DD-r2SCAN predicts that the H_i-v_As associate in zinc-blende gallium arsenide in F-43m, cubic (N↑ − N↓ equivalent to 1 μB at q = +1 and 0 μB at q = 0) (remark: one charge is never the lowest (negative U); one vibration describes it poorly; such values missed their lab check) has an effective phonon energy (charge +1, along the +1/0 configuration coordinate) of 10 meV, a Huang Rhys factor (charge 0, from the geometry of charge +1) of 52, an effective phonon energy (charge 0, along the +1/0 configuration coordinate) of 15 meV and an emission width at 0 K (electron capture at charge +1) of 0.11 eV. DFT-HSE06 predicts that interstitial N in HfZrO4 in Pc (net spin 1 μB at charge +4 and 0 μB at charge +3, in a metastable form at charge +4) (remark: one charge is never the lowest (negative U); such values missed their lab check) has an effective phonon energy (charge +4, along the +4/+3 configuration coordinate) of 26 meV, a relaxation energy (charge +3, from the geometry of charge +4) of 1.26 eV, a Huang Rhys factor (charge +3, from the geometry of charge +4) of 37, an effective phonon energy (charge +3, along the +4/+3 configuration coordinate) of 29 meV and an emission width at 0 K (electron capture at charge +4) of 0.53 eV.